Calculated properties

GaB4As3PSb [P1] (+2% biaxial strain in the (100) plane) was studied in HSE, where its computed energy gap equals 1.48 eV. Ag2In4BiSbSe4 [C222] was studied in LDA, where its E_form equals -0.16 eV per atom. Within r²SCAN, NbW2AgAl5 [C2] (-1% biaxial strain in the (100) plane) is found to have a d_max from Ag to its first coordination shell of 2.994 angstrom and a strain component in the direction normal to (100) of 1.185 %. Within r²SCAN, BiVH6 [R-3] is found to have a mean density of states in a window of roughly ±0.2 eV centred on E_F of 0.758 states/eV per atom, a spin polarisation in the vicinity of the Fermi level of 95.29 % and a maximum spin magnetic moment on a single atom of 1.790 μB. Within LAK, SrB2PtO6 [R-3] is found to have an onset energy of strong light absorption (abs. coeff. 10/μm) of 3.147 eV, a R(589 nm) of 14.11 %, a n(589 nm) of 2.203, an imaginary part of the refractive index at 589 nm of 0.000, a n(193 nm) of 1.312 and an imaginary part of the refractive index at 193 nm of 0.573. Within HSE, In4Al2N3As3 [P3m1] (remark: doubtful: it includes the strain energy of another functional's geometry) is found to have an E_form of -0.05 eV per atom. Ti2CoPd2Si4 [P-3m1] (+0.8% uniaxial strain along [11-20]) was studied in HSE, where its V/N equals 15.3 Å3/atom. Within r2SCAN+D3(BJ), ScICl [P1] (-1.5% isotropic strain within the (001) plane) is found to have an a-axis length of 7.371 angstrom, a lattice parameter b of 7.477 angstrom, a lattice parameter c of 7.838 angstrom, a density of 4.007 g/cm3, a mean NN distance of 2.680 angstrom and a shortest Cl nearest-neighbour distance of 2.539 angstrom. Within r²SCAN, CoF3 [Pm-3m] is found to have a mean density of states in a window of roughly ±0.2 eV centred on E_F of 0.708 states/eV per atom, a Fermi velocity averaged over the Fermi surface of 1.930 10⁵ m/s, a spin polarisation in the vicinity of the Fermi level of -97.51 % and a maximum spin magnetic moment on a single atom of 3.284 μB. In the lab, CoF3 (R-3c) shows an ordered moment of 4.4 μB (for Co, 4.2 K). AlInTe3 [R3m] was studied in r²SCAN, where its directionally averaged hole effective mass (harmonic mean) equals 0.470 m_e. C6H6Br2N2O [P-1] (in the C6H6I2N2O lattice) was studied in r2SCAN+D3(BJ)-ATM (remark: doubtful), where its electron band mass equals 3.35 m_e. Ta4Ru3Co [I4/mmm] was studied in GGA-PBEsol, where its V/N equals 15.1 Å3/atom. SnPtS2Te2 [P2/m] (-2.4% isotropic strain within the (001) plane) was studied in SCAN, where its mean density of states in a window of roughly ±0.2 eV centred on E_F equals 0.206 states/eV per atom. CuMn2GeO6 [R3] was studied in PET-OMat-S (machine-learned potential), where its V/N equals 10.5 Å3/atom. Pb3SnSeSTe2 [Pm] (Pm-ordered, unlike-pair fraction 40%) was studied in HSE, where its a-axis length equals 7.618 angstrom, its lattice parameter b equals 4.409 angstrom, its lattice parameter c equals 14.92 angstrom, its density equals 7.422 g/cm3, its mean NN distance equals 2.954 angstrom and its angle β between the conventional lattice vectors a and c equals 98.71 °. MgLi2SnS4 [I-42m] was studied in GGA-PBEsol (remark: doubtful), where its directionally averaged hole effective mass (harmonic mean) equals 0.707 m_e. Pb2SSe [P4/mmm] was studied in AM05, where its E_form equals -0.50 eV per atom. Within PET-OMat-S (machine-learned potential), In2Ga3P4Sb [R3m] is found to have an E_form of -0.24 eV per atom. Within GGA-PBEsol, MnCoPtAl [F-43m] (+1% biaxial strain in the (110) plane) is found to have a V/N of 13.1 Å3/atom. AgGaSe2O8 [C2/m] was studied in TPSS, where its electron band mass equals 0.42 m_e. RhCo2 [Fd-3m] was studied in GGA-PBEsol (remark: without LO-TO splitting), where its highest phonon wavenumber at q = 0 (without LO–TO splitting) equals 415 1/cm. SrAu4Sb4 [I4/m] was studied in vdW-DF-cx, where its mean density of states in a window of roughly ±0.2 eV centred on E_F equals 0.289 states/eV per atom. Y2SeO6 [I-42m] (-2% biaxial strain in the (110) plane) was studied in LDA, where its computed energy gap equals 3.59 eV. Within r²SCAN, Mo8Co [I4/mmm] is found to have a density of 9.976 g/cm3, a mean NN distance of 2.691 angstrom, an a-axis length of 9.359 angstrom, a lattice parameter c of 3.142 angstrom and an avg. NN distance at the Mo site (14 neighbors) of 2.890 angstrom.